According to scalar-relativistic r2SCAN, an isolated Rb⁰–Pt⁰ atom pair (lowest electronic state found, relative to the separate atoms) (remark: not checked against measurements; lacks spin-orbit coupling, which matters here) has an E_int at R = 1.1 Å of 146.3 eV, an E_int at R = 1.2 Å of 91.88 eV, an E_int at R = 1.3 Å of 57.77 eV, an E_int at R = 1.4 Å of 35.98 eV, an E_int at R = 1.5 Å of 21.92 eV and an E_int at R = 1.6 Å of 12.86 eV. According to scalar-relativistic PBE0, an isolated pair of neutral Xe and Bi atoms (lowest electronic state found, relative to the separate atoms) (remark: not checked against measurements; lacks spin-orbit coupling, which matters here) has an E_int at R = 3.25 Å of 0.381 eV, an E_int at R = 3.5 Å of 0.171 eV, an E_int at R = 3.75 Å of 0.072 eV and an E_int at R = 4 Å of 0.026 eV. At the scalar-relativistic r2SCAN level, an isolated Os⁰–Au⁰ atom pair (lowest electronic state found, relative to the separate atoms) (remark: not checked against measurements) shows an E_int at R = 0.45 Å of 7873.7 eV, an E_int at R = 0.5 Å of 5484.9 eV, an E_int at R = 0.6 Å of 2810.3 eV, an E_int at R = 0.7 Å of 1555.3 eV, an E_int at R = 0.8 Å of 897.1 eV and an E_int at R = 0.9 Å of 532.5 eV. According to scalar-relativistic PBE0, an isolated Li⁰–As⁰ atom pair (lowest electronic state found, relative to the separate atoms) (remark: not checked against measurements) has an E_int at R = 0.1 Å of 6987.6 eV, an E_int at R = 0.125 Å of 4861.6 eV, an E_int at R = 0.15 Å of 3528.4 eV, an E_int at R = 0.2 Å of 2009.1 eV, an E_int at R = 0.25 Å of 1239.5 eV and an E_int at R = 0.3 Å of 819.3 eV. According to scalar-relativistic ωB97M-V, an isolated Br⁰–Pb⁰ atom pair (lowest electronic state found, relative to the separate atoms) (remark: not checked against measurements; lacks spin-orbit coupling, which matters here) has an E_int at R = 1.8 Å of 6.827 eV, an E_int at R = 2 Å of 0.725 eV, an E_int at R = 2.2 Å of -2.022 eV and an E_int at R = 2.4 Å of -3.096 eV. At the scalar-relativistic r2SCAN level, an isolated pair of neutral As and Nb atoms (lowest electronic state found, relative to the separate atoms) (remark: not checked against measurements) shows an E_int at R = 0.7 Å of 635.9 eV, an E_int at R = 0.8 Å of 386.4 eV, an E_int at R = 0.9 Å of 245.8 eV, an E_int at R = 1 Å of 159.5 eV, an E_int at R = 1.1 Å of 104.0 eV and an E_int at R = 1.2 Å of 67.67 eV. According to scalar-relativistic PBE0, an isolated P⁰–Mn⁰ atom pair (lowest electronic state found, relative to the separate atoms) (remark: not checked against measurements) has an E_int at R = 0.2 Å of 7225.5 eV, an E_int at R = 0.25 Å of 4626.1 eV, an E_int at R = 0.3 Å of 3035.2 eV, an E_int at R = 0.35 Å of 2055.5 eV, an E_int at R = 0.4 Å of 1444.2 eV and an E_int at R = 0.45 Å of 1044.7 eV. According to scalar-relativistic CCSD(T), an isolated Se⁰–W⁰ atom pair (lowest electronic state found, relative to the separate atoms) (remark: not checked against measurements) has an E_int at R = 0.6 Å of 1552.2 eV, an E_int at R = 0.7 Å of 857.2 eV, an E_int at R = 0.8 Å of 504.9 eV and an E_int at R = 0.9 Å of 309.9 eV. According to scalar-relativistic MP2, an isolated Y⁰–In⁰ atom pair (lowest electronic state found, relative to the separate atoms) (remark: not checked against measurements) has an E_int at R = 0.4 Å of 5361.1 eV, an E_int at R = 0.45 Å of 3794.5 eV, an E_int at R = 0.5 Å of 2779.4 eV, an E_int at R = 0.6 Å of 1601.6 eV, an E_int at R = 0.7 Å of 961.4 eV and an E_int at R = 0.8 Å of 575.4 eV. At the scalar-relativistic ωB97M-V level, an isolated pair of neutral Cu and Ir atoms (lowest electronic state found, relative to the separate atoms) (remark: not checked against measurements; lacks spin-orbit coupling, which matters here) shows an E_int at R = 1 Å of 156.4 eV, an E_int at R = 1.1 Å of 95.93 eV, an E_int at R = 1.2 Å of 59.09 eV, an E_int at R = 1.3 Å of 36.42 eV, an E_int at R = 1.4 Å of 22.33 eV and an E_int at R = 1.5 Å of 13.46 eV. At the scalar-relativistic LDA level, an isolated pair of neutral S and Tc atoms (lowest electronic state found, relative to the separate atoms) (remark: not checked against measurements) shows an E_int at R = 0.6 Å of 722.0 eV, an E_int at R = 0.7 Å of 439.4 eV, an E_int at R = 0.8 Å of 273.2 eV, an E_int at R = 0.9 Å of 167.7 eV, an E_int at R = 1 Å of 101.2 eV and an E_int at R = 1.1 Å of 61.34 eV. According to scalar-relativistic Hartree-Fock, an isolated K⁰–W⁰ atom pair (lowest electronic state found, relative to the separate atoms) (remark: not checked against measurements; lacks spin-orbit coupling, which matters here) has an E_int at R = 1.6 Å of 16.58 eV, an E_int at R = 1.8 Å of 8.775 eV, an E_int at R = 2 Å of 4.993 eV, an E_int at R = 2.2 Å of 2.967 eV, an E_int at R = 2.4 Å of 1.767 eV and an E_int at R = 2.6 Å of 1.015 eV.